SrLaNiRuO4 [I-4m2] by r²SCAN+U -> magnetic moment per atom 0.38 μB per atom